[r2SCAN meta-GGA] beta-trisilicon tetranitride (No. 176), Si-on-N antisite defect complexed with Hf at the Si position, charge +3, Cs symmetry, local vibrational mode: the highest of 3 found about its light atoms, mainly a stretch of N-Si (remark: further local modes may be missing; may lie within the host's longitudinal optical band): harm. freq. = 1149 1/cm, harmonic wavenumber for ²⁸Si → ³⁰Si isotopic substitution at the Si atom of the defect = 1144 1/cm
[r²SCAN on HSE06 geometries] 4H-carborundum (No. 186), F interstitial defect complexed with interstitial C, 4H polytype, charge -2, spin 1/2, about Cs symmetry, nucleus: F with 4 Si at 1.91 to 2.05 Å, part of the defect, 2.39 Å from the atom with the most spin: atomic spin population (Voronoi partitioning) = 0.003 electrons
[r2SCAN meta-GGA] interstitial H in a non-crystalline In-Ga-Zn mixed oxide (In:Ga:Zn = 2:1:1 by moles of metal), average over O sites having 3 In–O bonds (remark: a learned potential made the glass; not checked against measurements): ΔE vs the average O site for the +1 charge state = -0.26 eV
[r2SCAN meta-GGA] Cl on O's site in amorphous In-Ga-Zn oxide (In:Ga:Zn = 1:1:2), at an O site originally bonded to In at 2.04 Å, Zn at 2.07 Å, Zn at 2.10 Å, In at 2.17 Å (remark: a learned potential made the glass; not checked against measurements; one site in one model; includes a lasting rearrangement of the glass; in a larger cell the conduction band may take its electrons): (+/-) defect level below the bottom of the conduction band = -0.66 eV
[rev-vdW-DF2//r²SCAN+rVV10] clean W(110) surface, reaction HfCl4 → HfCl3* + Cl* at a full inhibitor layer of dichlorodimethylsilane (bound by SiMe2Cl2 → SiC2H6* + 2 Cl*; 2.0 per nm²), less one molecule per cell,, 1.48 nm² of surface per supercell (remark: not checked against measurements; the inhibitors move aside, over an unknown barrier): energy change of reaction from isolated reactants to adsorbed products = -2.47 eV
[PBE0-D3(BJ)] gas-phase reaction WO2(NEtMe)2 → WO2(NEtMe) + NEtMe: W-N bond distance to the departing ligand in the reactant complex = 1.936 Å, total Wiberg-Mayer bond order to the leaving ligand = 0.94, compliance-based force constant of the bond that breaks = 413 N/m, sum of Bader atomic charges over the leaving ligand in the reactant = -0.42 e, non-ZPE-corrected dissociation energy to fragments in their unrelaxed geometries = 398 kJ mol⁻¹
[TASK on r²SCAN+rVV10 geometries] Al(111)/w-Al0.67Sc0.33N(0001)/Al(111) capacitor in short circuit, 8 cation planes thick, ordered alloy with zigzag chains of the rarer cation, fcc Al strained to fit the film, abrupt single-domain model, with 1 N added for each outermost cation at its top interface, polarized away from the top interface (remark: not checked against measurements; an electrode reconstructed): electric field in the film perpendicular to the interfaces (positive in the polarisation direction) = -3.5 MV/cm
[HISS] an O vacancy near the interface of amorphous HfO2 on amorphous Al2O3, 5.5 Å into the amorphous HfO2 from interface 1, total charge +2, reaction: H in the O vacancy + H on a nearby anion → the vacancy + H2 (remark: one path at one site in one model; not checked against measurements): E_a,rev = 0.31 eV
[RPBE-D3//r²SCAN+rVV10] ClF3 on an amorphous SiO2 film surface with [OH] = 4.1 nm⁻², adsorbed as the whole molecule, 0.69 per square nanometre (remark: the same calculation in r2SCAN+rVV10 missed its lab check; one small patch, and a learned potential made the glass; the surface is metastable, as it has a lower form): E_ad (negative values indicate attraction to the surface) = -0.55 eV
[PBE0-D3(BJ)] gaseous Rh(C2H4)2(acac), acac: acetylacetonate: Rh-L bond length (L = C donor atom, central Rh) = 2.101 Å, Rh-L bond length (L = O donor atom, central Rh) = 2.037 Å, net atomic charge of the central Rh (IAO analysis) = 0.70 e, central-atom Rh net charge from Bader charge analysis = 0.72 e
[RPBE//rev-vdW-DF2] reaction Al(C2H5)3Cl* + Ti(N(CH3)2)2Cl* → Ti(N(CH3)2)2(C2H5)Cl* + Al(C2H5)2Cl* on Al-terminated γ-TiAl(110) (remark: this method puts whole depositions too far uphill): reaction energy for separately adsorbed reactants and products = 0.26 eV
[r2SCAN meta-GGA] interstitial H in a non-crystalline In-Ga-Zn mixed oxide (In:Ga:Zn = 5:1:3 by moles of metal), q = +1, hydroxyl, d(O–Ga) = 1.88 Å, d(O–Zn) = 2.01 Å, d(O–In) = 2.49 Å, d(H···O) = 1.49 Å to the next O (remark: a learned potential made the glass; this method's wavenumbers just missed their lab check): ω(O-H), harmonic stretch = 2371 1/cm, O–H bond distance = 1.035 Å, H Bader charge = 0.63 e
[r²SCAN+rVV10 on rescaled rev-vdW-DF2 geometries] one ruthenium atom incorporated in MnP-type RhSi at the silicon lattice site 1.4 Å below the (011) surface terminated by silicon, indices refer to a cell with b < a < c (remark: the same calculation in rev-vdW-DF2 missed its lab check on pure metals): substitution energy of Ru for Si relative to bulk Ru and bulk Si = 3.65 eV, segregation energy relative to the equivalent site 4.2 Å below the surface (negative if this site is favored) = -0.51 eV
[r²SCAN+rVV10] free-standing (110) film of 3 cation layers cut from zinc blende (F-43m) GaN, orientation given in the axes of a 4.5 × 4.5 × 4.5 Å cell, both faces clean (remark: the same calculation in HSE06 missed its lab check; the k-mesh can miss a band edge): ionisation energy I from bulk E_v (mean of top and bottom faces) = 5.99 eV
[HSE06 on r²SCAN+rVV10 geometries] Gd/Ta-codoped Hf0.5Zr0.5O2 in the antipolar Pbca phase, 3.12 cation% Gd and 3.12 cation% Ta, no applied stress, one SQS realization with cell contents Hf15Zr15GdTaO64 (remark: not checked against measurements): total energy difference with respect to the polar Pca2_1 polymorph = -10.4 meV per formula unit
[r2SCAN meta-GGA] V_O with added F near the a-Al2O3/a-InGaZnO4 interface, d_int = 2.0 Å (in a-Al2O3, from interface #1) (remark: one site in one model; a lower structure may be missing; not checked against measurements): ΔE_pass relative to F2 molecules, E_F at mid-gap of a-InGaZnO4 (negative = exothermic) = -4.49 eV, E_reaction (passivation by HF, −1/2 H2) at E_F = E_midgap of a-InGaZnO4, negative for exothermic = -1.67 eV
[LAK on r²SCAN geometries] Ga2O3 in the amorphous state, Ga atom (neighbours O at 1.81, 1.83, 1.86 and 1.91 Å; nearest metal Ga at 3.02 Å; 2.25 Å from the defect) at an O vacancy (charge +1; the missing O was bonded to 3 Ga; nearest metals Ga at 1.9 Å, Ga at 2.3 Å, Ga at 2.5 Å, Ga at 2.7 Å and Ga at 2.9 Å) (remark: not checked against measurements; a learned potential made the glass; the structure isn't a minimum in HSE06; the isotropic part lacks core polarization; this form is never the stable one in HSE06): Fermi contact term of the ⁶⁹Ga nucleus = 39.9 MHz, principal value of A(⁶⁹Ga) with the smallest magnitude = 37.7 MHz, intermediate-magnitude principal value of the ⁶⁹Ga hyperfine tensor = 38.0 MHz, principal ⁶⁹Ga HFCC (largest in magnitude) = 44.0 MHz
[LAK + Boltzmann transport] rough surface formed by placing 0.5 ML of RuAl atoms on randomly chosen lattice sites atop CsCl-structure RuAl(110), configurational average (2 samples), supercell area A = 101 Å² (remark: the same calculation in r2SCAN missed its lab check on pure metals; a lower electronic state was found but not used): surface diffuseness 1 − p (0 = fully specular) = 0.772, one surface's contribution to (ρ − ρ_0)d in a thick film, averaged over all current directions = 8.46 μΩ cm nm, excess resistivity × film thickness per surface, thick-film limit, for current flow along [001] = 4.64 μΩ cm nm, excess resistivity × film thickness per surface, thick-film limit, for current flow along [1-10] = 12.28 μΩ cm nm
[one-shot HSE06 on r²SCAN+rVV10 orbitals and geometries] a free-standing (111) film of 5 cation layers cut from cubic (fluorite, Fm-3m) CeO2, with 1 × (O replaced by 2 F) on each face per 51 Å² cell (remark: not checked against measurements; one-shot gaps come out too wide in this compound; the k-mesh can miss a band edge): electron affinity averaged over both surfaces = 3.90 eV, calculated bandgap (counting any surface states) = 4.37 eV
[rev-vdW-DF2//r²SCAN+rVV10] Si(001)-(2×1) with SB steps having rebonded edges and H passivation away from the reaction site, reaction GeH3SiH3(g) → GeH3* + SiH3* (dissociative adsorption) at two neighbouring rebonded atoms at a step's foot (bare Si and bare Si), slab model with a 4.73 nm² lateral cell (remark: not checked against measurements; other bonds change too; the product isn't quite the equation's): ΔE_rxn from the separated reactants to the product = -1.54 eV
[r²SCAN-D4/SMD//B3LYP-D4] joint attack of aqueous HF and H3O⁺ on cluster-modeled low-k organosilicate (Si(CH3)2(OH)-OSi(OH)3) with Si-O bond rupture, 3 more waters included explicitly, 1 mol dm⁻³ etchant with its components already associated, proceeds directly with no adduct (remark: this method missed its lab check): ΔG(separated reactants → reactant complex) at 25 °C = 8.0 kJ mol⁻¹, ΔG(25 °C) for separated reactants → TS (Si–O cleavage with Si–F formation and 3 H transfers) = 72.3 kJ mol⁻¹, relative Gibbs energy of the post-reaction complex (25 °C, separated reactants as zero) = 4.4 kJ mol⁻¹
[TASK] oxygen vacancy near the a-HfO2/a-InGa3Zn2O8 interface, z = 0.7 Å into a-InGa3Zn2O8 (z = 0 at interface 2), bonding neighbors: 1 Ga, 1 Hf, 1 Zn (remark: one site in one model; shallow levels aren't counted; a lower structure may be missing): thermodynamically stable charge state for all Fermi levels in the gap of amorphous InGa3Zn2O8 = 2 e
[r²SCAN+rVV10] one Ca atom on free-standing monolayer 1H-MoS2 with O in place of one S of the upper face, where it lands from below (remark: the spin state depends on the k-mesh): m_Hirshfeld(Ca) = 0.05 μB, total spin moment M_tot = 2 μB
[r2SCAN meta-GGA] amorphous In-Ga-Zn oxide (In:Ga:Zn = 1:3:6), Zn atom (bonded to 4 O; 3.12 Å from the defect) at interstitial H (charge -1; as a hydroxyl; nearest metals Zn at 2.5 Å, Ga at 2.5 Å, In at 2.6 Å, Zn at 2.6 Å and Zn at 2.9 Å) (remark: not checked against measurements; a learned potential made the glass; metals trap two of the electrons, and in HSE06 such forms are almost never as stable as charge +1; includes a lasting rearrangement of the glass; without the cell's charged background, about 0.2 eV higher per unit of positive charge; with the core hole its sign may differ): ΔE_B(Zn 1s, initial state) with respect to the pristine-film Zn average = 0.12 eV, change in the atom's initial-state Zn 1s binding energy on introducing the defect = -0.01 eV